Calculated properties

## bare W(110), N atom (bonded to 3 W of the surface) of reacted NF3 (split into N (on W) and 3 × F (on W)), coverage 0.88 per nm²
r²SCAN+rVV10 results
remark: other products may be lower
shortest bond length N-W (to the surface): 1.96 Å
longest bond length N-W (to the surface): 2.03 Å
height above the adsorbate-free surface's top heavy atom: 1.2 Å